Within DFT-PBEsol, a P$_{\mathrm{S}}$ center in ordered Mg$_{0.5}$Zn$_{0.5}$S$_{0.25}$Te$_{0.75}$ [Pm] (1/4 substitution) is found to have a computed widest gap near the Fermi level of 1.515 eV and a computed gap between filled and empty levels of 0.000 eV.

Within DFT-PBEsol, BiCd$_{2}$O$_{6}$Sb [R3] is found to have a static dielectric constant of 20.6.

enargite-type copper thiophosphate was studied in DFT-r2SCAN, where its computed widest gap near the Fermi level equals 1.388 eV and its computed gap between filled and empty levels equals 1.388 eV.

Within DFT-HSE06, a BaLaSi$_{2}$(100) slab [Cmcm] (11.4 Å thin film) is found to have a work function of 3.00 eV.

a Nb$_{6}$PdV(100) slab [I4/mmm] (9.1 Å thin film) was studied in DFT-HSE06, where its work function equals 4.36 eV.

A (001) slab of CaSe$_{2}$O$_{5}$ (calcium diselenite) [C2/c] (13.4 Å thin film) was studied in BEEF-vdW (remark: doubtful: it includes the strain energy of another functional's geometry), where its surface energy equals 0.26 J/m2.

AsCl$_{6}$LiNaRb [R3] was studied in LAK, where its electron effective mass equals 1.35 m_e.

Mg4Y5Zn [P4/mmm] was studied in r2SCAN+SOC, where its density of states within about 0.4 eV of the Fermi level equals 0.939 states/eV per atom.

Within DFT-HSE06, a Co$_{2}$Y$_{2}$Zr(100) slab [Immm] (5.6 Å thin film) is found to have a computed band gap of 0.00 eV.

Within DD-r2SCANH, a neutral Va$_{\mathrm{Pb}}$ center (site 1 of 3) in O$_{9}$Pb$_{3}$Sn$_{2}$Ti [P3m1] (30-atom simulation cell) is found to have a computed widest gap near the Fermi level of 3.408 eV, a computed gap between filled and empty levels of 0.000 eV, a net spin moment of the cell of 2 μB and a largest spin moment on one atom of 0.248 μB.

Within DFT-PBEsol, a (311) film of NiSi2 (about 15 Å thick, with Sn for the outermost Si) is found to have a mean distance to the nearest neighbour of 2.293 Å, a height between the outermost atoms of 14.38 Å and a distance from a replaced site to the nearest atom of the rest of the film of 2.535 Å.

A neutral H interstitial in Ca2InGaN2 [P4mm] (24-atom cell) was studied in DFT-r2SCAN (remark: doubtful), where its density of states within about 0.4 eV of the Fermi level equals 0.090 states/eV per atom.

Ga$_{5}$In$_{2}$Sb$_{7}$ [I$\bar{4}$m2] was studied in DFT-r2SCAN, where its lattice constant a equals 4.422 Å and its lattice constant c equals 43.81 Å.

Within SevenNet-0 (machine-learned potential), BaMgO$_{2}$ [P3$_{1}$21] is found to have a formation energy of -2.59 eV/atom.

Mo substituting for Nb (site 3 of 5) in Nb14VSn [P4/mmm] (1 in 28) was studied in optB88-vdW (remark: doubtful: it includes the strain energy of another functional's geometry), where its substitution energy equals -0.09 eV.

Ta substituting for Nb in NbW6Mo [P4/mmm] (1 in 4) was studied in DFT-HSE06, where its substitution energy equals -0.12 eV.

Within PET-OMat-S (machine-learned potential), ordered LaTe$_{0.75}$S$_{0.25}$ [R$\bar{3}$m] is found to have a formation energy of -1.73 eV/atom.

a RuVW(100) slab [P4/nmm] (4.5 Å thin film) was studied in rev-vdW-DF2, where its work function equals 4.31 eV.

Within EV93, an IrRh$_{4}$(110) slab [I4/m] (8.5 Å thin film) is found to have a density of states within about 0.2 eV of the Fermi level of 1.485 states/eV per atom.

MoTaW$_{2}$ [Pmmm] was studied in optB88-vdW, where its density of states within about 0.4 eV of the Fermi level equals 0.468 states/eV per atom.

Within SevenNet-l3i5 (machine-learned potential), a Pb$_{\mathrm{Li}}$ center (next to 1 As, 3 Li and 2 Sb) in ordered CsLi$_{2}$As$_{0.5}$Sb$_{0.5}$ [Pmm2] (1/16 substitution) is found to have a substitution energy of 0.75 eV.

Within DFT (LDA), a neutral Rb interstitial in RbMg4Sb3 [R-3m] (32-atom cell, from the pure elements) (remark: doubtful: it includes the strain energy of another functional's geometry) is found to have a formation energy of 0.89 eV.

Within DFT-r2SCAN, an Au$_{7}$Ca$_{3}$Pd$_{2}$(100) slab [C2/m] (9.0 Å thin film) is found to have a surface energy of 0.94 J/m2.

Within DFT-PBEsol, a (100) slab of In$_{3}$SbTe$_{2}$ (IST) [Immm] (4.3 Å thin film) is found to have a work function of 4.38 eV.

Within DFT-PBEsol, the (100) surface of PuPd2Si2 [I4/mmm] (8.1 Å film) (remark: not the ground state) is found to have a magnetic moment of 1.11 μB/atom.

The (001) surface of BaAg2GeS4 [I222] (8.0 Å film) was studied in DFT-HSE06, where its electron affinity equals 3.18 eV.

Within DFT (LDA), a sheet of BiTeCl [P63mc] (3 layers) (remark: doubtful) is found to have an ionization potential of 4.71 eV.

Within MACE-MPA-0 (machine-learned potential), Rh$_{2}$RuTa [Cmcm] is found to have a bulk modulus of 299 GPa.

A thin (10$\bar{1}$0)-oriented layer of CaSn$_{2}$ (about 12 Å thick, with gallium in place of the outermost tin) was studied in DFT-r2SCAN (remark: doubtful), where its density of states within about 0.2 eV of the Fermi level equals 0.345 states/eV per atom.

Within DFT-r2SCAN, MgPb2SnSe4 [Cmmm] is found to have a lattice constant a of 8.507 Å, a lattice constant b of 11.98 Å, a lattice constant c of 4.239 Å, a density of 6.712 g/cm³, a mean distance to the nearest neighbour of 2.933 Å and a mean distance from Pb to its 6 nearest neighbours of 3.004 Å.

Within DFT-r2SCAN, the (100) surface of LuHOSe [P21/m] (15.2 Å film) is found to have an ionization potential of 5.36 eV.

Within HISS, a Pt$_{3}$Si(110) slab [C2/m] (4.5 Å thin film) is found to have a density of states within about 0.2 eV of the Fermi level of 0.328 states/eV per atom.